## amorphous In-Ga-Zn-O (In:Ga:Zn = 1:4:1), O atom (bonded to 1 In and 2 Ga; 3.67 Å from the defect) at interstitial H (charge -1; as H on metal; nearest metals Ga at 1.8 Å, In at 1.9 Å, Ga at 2.8 Å, Ga at 3.0 Å and Zn at 3.2 Å)
DFT (r2SCAN) results
remark: such values missed their lab check; a learned potential made the glass; usually not the lowest form at this charge
electric quadrupole coupling constant C_Q of the O-17 nucleus: 5.43 MHz
electric-field-gradient (EFG) asymmetry η: 0.13

## amorphous In-Ga-Zn-O (In:Ga:Zn = 1:2:1), O atom (bonded to 2 Ga and 1 Zn at 1.85 to 2.07 Å), defect-free, quenched sample 6
r2SCAN with semicore states results
remark: such values missed their lab check; a learned potential made the glass
electric quadrupole coupling constant C_Q of the O-17 nucleus: 4.57 MHz

## amorphous In-Ga-Zn-O (In:Ga:Zn = 2:1:1), O atom (bonded to 1 In, 2 Ga and 1 Zn at 1.86 to 2.14 Å), defect-free, quenched sample 8
LAK on r2SCAN geometries results
remark: such values missed their lab check; a learned potential made the glass
electric quadrupole coupling constant C_Q of the O-17 nucleus: 2.51 MHz

## amorphous In-Ga-Zn-O (In:Ga:Zn = 3:2:1), O atom (bonded to 3 In and 1 Zn at 2.09 to 2.32 Å), defect-free, quenched sample 4
LAK on r2SCAN geometries results
remark: such values missed their lab check; a learned potential made the glass; the sign means little, as η is near 1
electric quadrupole coupling constant C_Q of the O-17 nucleus: 2.80 MHz